Calculated properties

C24H28Co2 (space group P-1) was studied in r2SCAN+rVV10, where its stiffness matrix element C45 equals 0.4 GPa, its stiffness matrix element C46 equals 0.9 GPa and its stiffness matrix element C56 equals 0.4 GPa.
Li5AlS4 (space group P21/m) was studied in r2SCAN meta-GGA, where its stiffness matrix element C11 equals 67.5 GPa, its stiffness matrix element C12 equals 14.6 GPa, its stiffness matrix element C13 equals 14.1 GPa, its stiffness matrix element C22 equals 74.5 GPa, its stiffness matrix element C23 equals 32.3 GPa and its stiffness matrix element C33 equals 69.3 GPa.
C13H10BrNO2 (space group P-1) was studied in r2SCAN+rVV10, where its stiffness matrix element C44 equals 8.6 GPa, its stiffness matrix element C55 equals 4.5 GPa, its stiffness matrix element C66 equals 5.9 GPa, its stiffness matrix element C14 equals 1.4 GPa, its stiffness matrix element C15 equals -0.2 GPa and its stiffness matrix element C16 equals -1.2 GPa.
C6H3OP (space group Pnma) was studied in r2SCAN+rVV10, where its stiffness matrix element C11 equals 33.1 GPa, its stiffness matrix element C12 equals 3.2 GPa, its stiffness matrix element C13 equals 5.3 GPa, its stiffness matrix element C22 equals 18.7 GPa, its stiffness matrix element C23 equals 8.8 GPa and its stiffness matrix element C33 equals 14.9 GPa.
Within r2SCAN meta-GGA, Hf2ZrTaN4 (space group P2/m) is found to have a stiffness matrix element C46 of 66.3 GPa.
Fe2CuGe2 (space group Pmma) was studied in r2SCAN meta-GGA, where its stiffness matrix element C11 equals 281 GPa, its stiffness matrix element C12 equals 47.3 GPa, its stiffness matrix element C13 equals 43.5 GPa, its stiffness matrix element C22 equals 227 GPa, its stiffness matrix element C23 equals 73.0 GPa and its stiffness matrix element C33 equals 234 GPa.
Within r2SCAN+rVV10, Cr(C3H6O)2(SCN)2 (space group P-1) is found to have a stiffness matrix element C11 of 33.9 GPa, a stiffness matrix element C12 of 5.1 GPa, a stiffness matrix element C13 of 5.9 GPa, a stiffness matrix element C22 of 21.2 GPa, a stiffness matrix element C23 of 12.7 GPa and a stiffness matrix element C33 of 20.5 GPa.
Sc2Fe2Si2C (space group C2/m) was studied in r2SCAN meta-GGA, where its stiffness matrix element C46 equals 3.4 GPa.
Within r2SCAN meta-GGA, TaMo3Ga2C2 (space group P3m1) is found to have a stiffness matrix element C11 of 312 GPa, a stiffness matrix element C12 of 100 GPa, a stiffness matrix element C13 of 178 GPa, a stiffness matrix element C33 of 298 GPa, a stiffness matrix element C44 of 146 GPa and a stiffness matrix element C14 of -3.8 GPa.
Ca5YS6 (space group C2/m) was studied in r2SCAN meta-GGA, where its stiffness matrix element C11 equals 126 GPa, its stiffness matrix element C12 equals 32.7 GPa, its stiffness matrix element C13 equals 42.0 GPa, its stiffness matrix element C22 equals 127 GPa, its stiffness matrix element C23 equals 42.3 GPa and its stiffness matrix element C33 equals 117 GPa.
Within r2SCAN meta-GGA, Mg7Al3 (space group C2/m) is found to have a stiffness matrix element C44 of 33.9 GPa, a stiffness matrix element C55 of 29.0 GPa, a stiffness matrix element C66 of 32.3 GPa, a stiffness matrix element C15 of -0.7 GPa, a stiffness matrix element C25 of 1.7 GPa and a stiffness matrix element C35 of 0.6 GPa.
Within r2SCAN meta-GGA, BaHf(PO4)2 (space group C2/m) is found to have a stiffness matrix element C11 of 75.1 GPa, a stiffness matrix element C12 of 48.9 GPa, a stiffness matrix element C13 of 29.2 GPa, a stiffness matrix element C22 of 192 GPa, a stiffness matrix element C23 of 55.7 GPa and a stiffness matrix element C33 of 115 GPa.
Sr2PtAg3 (space group Cm) was studied in r2SCAN meta-GGA, where its stiffness matrix element C46 equals 4.4 GPa.
Within r2SCAN meta-GGA, MnAuAl (space group P63/mmc) is found to have a stiffness matrix element C11 of 229 GPa, a stiffness matrix element C12 of 112 GPa, a stiffness matrix element C13 of 61.4 GPa, a stiffness matrix element C33 of 178 GPa and a stiffness matrix element C44 of 45.2 GPa.
ordered Hg0.5Zn0.5S (space group Pmn21) was studied in r2SCAN meta-GGA, where its stiffness matrix element C11 equals 97.6 GPa, its stiffness matrix element C12 equals 36.5 GPa, its stiffness matrix element C13 equals 55.5 GPa, its stiffness matrix element C22 equals 114 GPa, its stiffness matrix element C23 equals 60.0 GPa and its stiffness matrix element C33 equals 85.9 GPa.
Within r2SCAN meta-GGA, TiNb3Ir4 (space group P4/mmm) is found to have a stiffness matrix element C11 of 440 GPa, a stiffness matrix element C12 of 139 GPa, a stiffness matrix element C13 of 204 GPa, a stiffness matrix element C33 of 439 GPa, a stiffness matrix element C44 of 121 GPa and a stiffness matrix element C66 of 59.5 GPa.
CoRuAs4 (space group P2/m) was studied in r2SCAN meta-GGA, where its stiffness matrix element C46 equals -8.1 GPa.
Rh4Ge3Sb (space group Pm) was studied in r2SCAN meta-GGA, where its stiffness matrix element C46 equals -2.0 GPa.
C4H14O6P2Sn (space group P21/c) was studied in r2SCAN+rVV10, where its stiffness matrix element C44 equals 10.2 GPa, its stiffness matrix element C55 equals 12.2 GPa, its stiffness matrix element C66 equals 11.3 GPa, its stiffness matrix element C15 equals 3.9 GPa, its stiffness matrix element C25 equals 1.8 GPa and its stiffness matrix element C35 equals 6.8 GPa.
Within r2SCAN meta-GGA, Ba7Ag(BO3)6 (space group P-1) is found to have a stiffness matrix element C24 of 7.7 GPa, a stiffness matrix element C25 of 5.1 GPa, a stiffness matrix element C26 of 10.0 GPa, a stiffness matrix element C34 of 11.9 GPa, a stiffness matrix element C35 of 7.6 GPa and a stiffness matrix element C36 of -0.7 GPa.
Within r2SCAN meta-GGA, MgTiRh2 (space group P4/mmm) is found to have a stiffness matrix element C11 of 296 GPa, a stiffness matrix element C12 of 120 GPa, a stiffness matrix element C13 of 94.5 GPa, a stiffness matrix element C33 of 243 GPa, a stiffness matrix element C44 of 73.5 GPa and a stiffness matrix element C66 of 87.9 GPa.
Within r2SCAN meta-GGA, MgPdPtAu (space group Pmmm) is found to have a stiffness matrix element C44 of 77.3 GPa, a stiffness matrix element C55 of 80.9 GPa and a stiffness matrix element C66 of 85.7 GPa.
Al2CO (aluminum monoxycarbide) (space group Pna21) was studied in r2SCAN meta-GGA, where its stiffness matrix element C44 equals 87.4 GPa, its stiffness matrix element C55 equals 93.7 GPa and its stiffness matrix element C66 equals 77.9 GPa.
Within r2SCAN meta-GGA, Ca3Ir4Ge13 (space group Pm-3n) is found to have a stiffness matrix element C11 of 207 GPa, a stiffness matrix element C12 of 58.6 GPa and a stiffness matrix element C44 of 54.1 GPa.